DFT results

HSE run on AgO4I (space group I-42m), (100) surface, film 10.4 angstroms in thickness finished: calculated band gap Eg = 1.8 eV; vs experiment: bulk AgO4I (I41/a): band gap 1.69 eV (direct)
GGA-PBE run on gallium(II) sulfide, neutral sulfur on the gallium site in a sheet, 36-atom simulation cell, Ga-rich chemical potentials finished: energy of formation = 4.4 eV
GGA-PBE run on CdZn2O3 (space group Cm) finished: calculated band gap Eg = 0.2 eV
rev-vdW-DF2 run on indium monosulfide (space group P6_3/mmc), two-dimensional crystal, number of layers: 1 finished: directional harmonic mean hole mass ⟨1/mh*⟩⁻¹ = 3.778 m0
GGA-PBEsol run on cuprite copper(I) oxide, (111) surface, film 9.7 angstroms in thickness finished: conduction band minimum below the vacuum level = 4.3 eV; vs experiment: Cu2O (cuprite, Pn-3m): electron affinity 3.1 eV (300 K, approximate value)
PBE0@PBE run on Ge2TeSe (space group Pmc21), sheet, 2 layers (remark: doubtful: the cells may differ in a second way, such as a distortion that only some of them made, so their differences needn't come from the stated change) finished: calculated minimum direct band gap = 1.565 eV
GGA-PBEsol run on NbVO4 (space group I41md), neutral O vacancy (next to 1 Nb and 2 V), 36-atom cell, from the pure elements finished: energy of formation = 5.3 eV
PBEsol+D3 run on cadmium chloride (space group R-3m), two-dimensional crystal, N = 5 layers finished: conduction band minimum below the vacuum level = 4.6 eV